Calculated properties

| formula | space group | theory | remark | E$_{mix}$ (ref. Bi$_2$AsSe and Sb$_2$AsSe, both R$\bar{3}$m) [meV/atom] |
|---|---|---|---|---|
| BiSb5As3Se3 | Cm | BEEF-vdW | doubtful: it includes the strain energy of another functional's geometry | 2.773 |